Calculated properties

formula, system, functional, remark, result
"Si(100)(2×1) with 0.5 ML OH and 0.5 ML H paired on each dimer, with OH confined to one side of the row", "C atom (in C2H2; bonded to H and C, and to Si of the surface; one of 2 alike) of reacted C2H2 (inserted into a surface Si-Si bond), adsorbed at a surface density of 0.85 × 10¹⁴ per cm²", r2SCAN ΔSCF on r2SCAN+rVV10 geometries, "not checked against measurements; the surface is metastable, as it has a lower form; other products may be lower", "C 1s CLS, initial-state component, relative to C bonded to H and C in C2H2(g) 0.10 eV"
amorphous HfO2 with 6.7 OH groups/nm², "C atom (bonded to H, N and 2 C; one of 2 alike) of intact adsorbed SiH3(NiPr2), adsorbed at a surface density of 0.84 × 10¹⁴ per cm²", r2SCAN ΔSCF on r2SCAN+rVV10 geometries, "not checked against measurements; one small patch, and a learned potential made the glass", "initial-state part of the C 1s shift (relative to C bonded to H, N and 2 C in gaseous SiH3(NiPr2)) 0.28 eV"
clean Cu2O(111) slab, "C atom (in CH3; bonded to 3 H, and to O of the surface) of reacted GaMe3 (split into C2H6Ga (on O) and CH3O (with O from the slab, with no bond to the surface)), adsorbed at a surface density of 0.81 × 10¹⁴ per cm²", r2SCAN ΔSCF on r2SCAN+rVV10 geometries, "not checked against measurements; another termination may be more stable; the surface is metastable, as it has a lower form; includes a rearrangement of the slab; other products may be lower", ΔEi of the C 1s level w.r.t. C bonded to 3 H and Ga in gaseous GaMe3 2.57 eV
a-SiO2 (4.1 Si-CH3/nm²), "C atom (in a molecule with no bond to the surface; bonded to 3 H and C; one of 4 alike) of intact adsorbed Hf(NEtMe)4, adsorbed at a surface density of 0.69 × 10¹⁴ per cm²", r2SCAN ΔSCF on r2SCAN+rVV10 geometries, "not checked against measurements; one small patch, and a learned potential made the glass", initial-state effect on the C 1s BE shift relative to the C atom bonded to 3 H and C in Hf(NEtMe)4 vapor -0.22 eV
bare TiN(100), "C atom (bonded to 3 H and C; one of 2 alike) of intact adsorbed iPrOH, coverage 0.86 per nm²", r2SCAN ΔSCF on r2SCAN+rVV10 geometries, not checked against measurements, "initial-state part of the C 1s shift (relative to C bonded to 3 H and C in gaseous iPrOH, a mean over 2 such atoms, after adding the adsorbate-free surface's work function) 0.45 eV"
pristine (001) facet of C54-type TiSi2, "C atom (in C3H9Pt; bonded to 3 H and Pt) of reacted Pt(MeCp)Me3 (split into C3H9Pt (on Si and Ti) and C6H7 (on Ti)), adsorbed at a surface density of 0.64 × 10¹⁴ per cm²", r2SCAN ΔSCF on r2SCAN+rVV10 geometries, "not checked against measurements; the thin slab distorts; the surface is metastable, as it has a lower form; other products may be lower", "initial-state part of the C 1s shift (relative to C bonded to 3 H and Pt in gaseous Pt(MeCp)Me3, after adding the adsorbate-free surface's work function) 0.19 eV"
clean GaAs(110) slab, "C atom (bonded to H and 2 O) of intact adsorbed HCOOH, adsorbed at a surface density of 0.74 × 10¹⁴ per cm²", r2SCAN ΔSCF on r2SCAN+rVV10 geometries, not checked against measurements, initial-state C 1s core-level shift vs. C bonded to H and 2 O in gas-phase HCOOH 1.60 eV
β-Si3N4 (0001) facet functionalized with NH2 at 6.0/nm² and NH at 6.0/nm², "C atom (in a molecule with no bond to the surface; bonded to 2 C and 2 Co) of intact adsorbed dicobalt hexacarbonyl tert-butylacetylene, adsorbed at a surface density of 0.67 × 10¹⁴ per cm²", r2SCAN ΔSCF on r2SCAN+rVV10 geometries, not checked against measurements, initial-state part of the C 1s shift (relative to C bonded to 2 C and 2 Co in gaseous CCTBA) -0.25 eV
clean AlN(10-10) slab, "C atom (in C12H10Co2O6; bonded to O, C and 2 Co) of reacted dicobalt hexacarbonyl tert-butylacetylene (rearranged), adsorbed at a surface density of 0.59 × 10¹⁴ per cm²", r2SCAN ΔSCF on r2SCAN+rVV10 geometries, not checked against measurements; other products may be lower, "initial-state part of the C 1s shift (relative to C bonded to O and Co in gaseous CCTBA, a mean over 6 such atoms) -0.12 eV"
bare Ir(111), "C atom (bonded to 2 H and 2 C; one of 2 alike) of intact adsorbed (1,3-cyclohexadiene)(methylcyclopentadienyl)iridium, coverage 0.98 per nm²", r2SCAN ΔSCF on r2SCAN+rVV10 geometries, "not checked against measurements; partly dissociated, with a bond stretched by over 18%", "initial-state part of the C 1s shift (relative to C bonded to 2 H and 2 C in gaseous Ir(MeCp)(chd), after adding the adsorbate-free surface's work function) 2.15 eV"
"H-covered Ru(0001) (θ = 1 ML, fcc sites)", "C atom (in a molecule with no bond to the surface; bonded to N and 2 C; C-N 1.38 Å, C-C 1.40 to 1.41 Å) of intact adsorbed benzotriazole, adsorbed at a surface density of 0.99 × 10¹⁴ per cm²", r2SCAN ΔSCF on r2SCAN+rVV10 geometries, not checked against measurements, "initial-state part of the C 1s shift (relative to C bonded to N and 2 C in gaseous benzotriazole, 1.38, 1.40 and 1.41 Å from its heavy neighbours, after adding the adsorbate-free surface's work function) 0.42 eV"
"bare NiSi (010) substrate (Pnma axes, b < a, c)", "C atom (bonded to 3 H and C; one of 6 alike) of intact adsorbed W(NtBu)2(NMe2)2, adsorbed at a surface density of 0.44 × 10¹⁴ per cm²", r2SCAN ΔSCF on r2SCAN+rVV10 geometries, "not checked against measurements; the thin slab distorts; the surface is metastable, as it has a lower form; partly dissociated, with a bond stretched by over 18%", "initial-state part of the C 1s shift (relative to C bonded to 3 H and C in gaseous W(NtBu)2(NMe2)2, after adding the adsorbate-free surface's work function) 1.35 eV"
pristine molybdenum (110) substrate, "C atom (in C10H9ClHf; bonded to 2 C and Hf, and to 2 Mo of the surface) of reacted HfCp2Cl2 (split into C10H9ClHf (on Mo), H (on Mo) and Cl (on Mo)), adsorbed at a surface density of 0.89 × 10¹⁴ per cm²", r2SCAN ΔSCF on r2SCAN+rVV10 geometries, not checked against measurements; other products may be lower, "initial-state part of the C 1s shift (relative to C bonded to H, 2 C and Hf in gaseous HfCp2Cl2, after adding the adsorbate-free surface's work function) 1.00 eV"
clean InP(110) slab, "C atom (bonded to H and 2 O) of intact adsorbed HCOOH, adsorbed at a surface density of 0.68 × 10¹⁴ per cm²", r2SCAN ΔSCF on r2SCAN+rVV10 geometries, not checked against measurements, initial-state C 1s core-level shift vs. C bonded to H and 2 O in gas-phase HCOOH 1.19 eV